Computed values

r²SCAN gives Au on Ta's site in TaN in P-6m2 a Bader charge on Au of -0.10 e, an Au site moment, m(Au) of 0 Bohr magnetons, a relaxation volume of 3.4 Å3, a closest Au-N contact of 2.42 Å and a closest Au-Ta contact of 2.82 Å.